DFT results

Task: estimate the BLYP result for a CaRuSn(100) slab [#129] (13.5 Å thick film).
Answer: vacuum work function 3.28 eV

Task: estimate the optB88-vdW result for a neutral Ag-on-Nb antisite defect (AgNb) in a sheet of TaNbAgS4 (28-atom supercell) (remark: doubtful).
Answer: vacuum work function 5.64 eV

Q: What does rev-vdW-DF2 give for the (101) surface of Pt5Zn4Ga [P4/mmm] (8.4 Å film) (remark: doubtful: the cells may differ in a second way, such as a distortion that only some of them made, so their differences needn't come from the stated change)?
A: The vacuum work function is 5.09 eV.

Q: What does DFT-LDA give for a fluorite-type PtSn2(110) slab (6.8 Å thick film)?
A: The vacuum work function is 4.66 eV.

Task: estimate the DFT (PBEsol) result for a Zr4CoPt(101) slab [#124] (4.1 Å thick film).
Answer: vacuum work function 3.60 eV

Task: estimate the HSE06 hybrid DFT result for an YRhNiB2C(100) slab [#119] (3.6 Å thick film).
Answer: vacuum work function 3.98 eV

Q: What does HSE12+SOC give for a (11-20) film of MgZnIn (about 9 Å thick, with Tl for the outermost In)?
A: The vacuum work function is 4.16 eV.

Task: estimate the r2SCAN meta-GGA result for a (100) film of CaAu2In2 (about 9 Å thick (on the ordered crystal's own axes), with Sn for the outermost In).
Answer: vacuum work function 4.17 eV

Q: What does HISS give for the (100) surface of HfNb2Ga2 [P4/mbm] (14.0 Å film)?
A: The vacuum work function is 4.00 eV.

Task: estimate the DFT (PBEsol) result for a Nb2VC2(001) slab [#12] (16.5 Å thick film).
Answer: vacuum work function 3.30 eV

Task: estimate the HSE06 hybrid DFT result for the (100) surface of BaGa [I4/mmm] (3.7 Å film).
Answer: vacuum work function 3.44 eV

Task: estimate the DFT (PBEsol) result for an Ag2Cu7(11-20) slab [#148] (4.6 Å thick film) (remark: doubtful: the k-mesh, or the interpolation on it, may be too coarse).
Answer: vacuum work function 4.60 eV

Q: What does DFT-LDA give for a Ti2NbMo3(010) slab [#38] (8.7 Å thick film)?
A: The vacuum work function is 4.14 eV.

Q: What does rVV10 give for a two-dimensional structure of HfZrVS6 [#8] (2 ML)?
A: The vacuum work function is 6.09 eV.

Task: estimate the HSE06 hybrid DFT result for a Fe5Ir(100) slab [#65] (6.1 Å thick film).
Answer: vacuum work function 4.73 eV

Q: What does TASK give for a Hf2TiN(100) slab [#71] (11.3 Å thick film)?
A: The vacuum work function is 2.16 eV.